Computed values

At the HSE06 on r2SCAN geometries level, an O atom (bonded to 2 Ga and 1 Zn; 3.41 Å from the defect) at an O vacancy holding one H (charge +1; as H on metal; the missing O was bonded to 2 In, 1 Ga and 1 Zn; nearest metals In at 2.1 Å, Zn at 2.2 Å, Ga at 2.2 Å, In at 2.8 Å and Ga at 3.3 Å) in melt-quenched amorphous InGaZnO₄ (quench rate 3 K/ps) (remark: such values missed their lab check; a learned potential made the glass; includes a lasting rearrangement of the glass) shows a quadrupole coupling C_Q of ¹⁷O of -5.25 MHz.
At the binary-encounter-Bethe (BEB) theory on Hartree-Fock orbitals with an ωB97M-V threshold level, gaseous SnO2 (name: tin dioxide) (remark: not checked against measurements) shows a total electron-impact ionization cross section at 100 eV of 6.45 Å², a total electron-impact ionization cross section at 200 eV of 5.30 Å², a total electron-impact ionization cross section at 500 eV of 3.21 Å² and a total electron-impact ionization cross section at 1000 eV of 1.97 Å².
At the PBEsol ΔSCF on r2SCAN+rVV10 geometries level, a Hf atom (bonded to 4 Cl, and to 2 F of the surface) of intact adsorbed HfCl4 on AlN(0001) with 3/4 ML of F (1 ML = one per top-layer Al atom) (adsorption density 1.00 nm⁻²) (remark: its lab check passed, but had no case like this; the slab has an unscreened polarization field; the slab's own field lowers the top's lines by roughly 0.55 eV against the substrate's; its calibration, in a metal, may not carry over; a bond of the surface opens; less sure for a transition metal in a compound) shows a core-level Hf 4f7/2 binding energy (from the vacuum level of the adsorbate-free surface, calibrated to one measured line) of 23.53 eV.
According to PBEsol (partly with r2SCAN force constants) + T-matrix and Boltzmann transport, interstitial Cu in zinc-blende InAs (F-43m) (charge +1, no free-carrier scattering, 1e20 defects/cm³) (remark: the same calculation in r2SCAN missed its lab check on dopants that give free carriers; the defect's scattering is probably a little low; the host's gap nearly or wholly closes in this functional) has a lattice thermal conductivity at 300 K (with only the defect's force-constant change, as if it had no mass) of 14.6 W/(m K).
According to rev-vdW-DF2, CH₃C on the Si-terminated (101̄2) surface of TaSi₂ has a net Bader charge on the adsorbate of -1.65 e, a work function change on adsorption (one adsorbate per 1.53 nm²) of -0.13 eV and a highest harmonic wavenumber of the adsorbate of 2968 cm-1.
According to RPBE ΔSCF on r2SCAN+rVV10 geometries, a surface Al atom (bonded to 6 Ni and 2 Al, and to N of the adsorbate; 0.2 Å above the adsorbate-free surface's top heavy atom; one of 2 alike) beside reacted SiH(NMe2)3 (split into C6H18N3Si (on Al and Ni) and H (on Ni)) on clean (110)-oriented NiAl surface (adsorption density 1.08 nm⁻²) (remark: its lab check passed, but had no case like this; its calibration, in a metal, may not carry over; other products may be lower) has a core-level Al 2p3/2 binding energy (from the Fermi level, calibrated to one measured line) of 72.90 eV.
At the RPBE ΔSCF on r2SCAN+rVV10 geometries level, a C atom (in CO; bonded to O, and to 3 Ru of the surface; one of 2 alike) of reacted Cr(CO)6 (split into C4CrO4 (on Ru) and 2 × CO (on Ru)) on bare Ru(0001) (coverage 0.99 per nm²) (remark: its lab check passed, but had no case like this; other products may be lower) shows a core-level C 1s binding energy (from the Fermi level, calibrated to one measured line) of 284.98 eV.
At the rev-vdW-DF2//r2SCAN+rVV10 level, the reaction SiMe2(nBu)(NMe2) → C8H20NSi* + H* (by C-H scission; SiMe2(nBu)(NMe2) = butyl(dimethylamino)dimethylsilane) on clean Mo(110) (A = 1.12 nm² per cell) (remark: not checked against measurements) shows a reaction energy (from the separated reactants to the adsorbed products, with the surface annealed) of -2.28 eV.